Simulation summary

HISS predicts that an O vacancy with added H near the interface of amorphous Al2O3 on amorphous InGa3Zn2O8 (1.1 Å into the amorphous InGa3Zn2O8 from interface 1) (remark: one site in one model; one charge is only metastable; the glass itself may hold the carrier; the passivant doesn't stay bonded at the defect; includes a wider rearrangement of the stack; an unsure charge correction; the same calculation in HSE06 missed its lab check) has an ε(+3/+2) − E_VBM, a-InGa3Zn2O8 of 4.77 eV and an ε(+3/+1) − E_VBM, a-InGa3Zn2O8 of 3.91 eV.
TASK predicts that H interstitial near the amorphous HfO2/amorphous InGa3Zn2O8 interface (4.9 Å into the amorphous InGa3Zn2O8 from interface 1, bonded to 1 O at charge +1, bonded to 1 Ga + 1 Zn at charge -1) (remark: one site in one model; a metastable level in HSE06; the glass itself may hold the carrier; a charge may be bound only by the small cell; the same calculation in HSE06 missed its lab check) has an ε(0/-1) − E_VBM, a-InGa3Zn2O8 of 0.57 eV.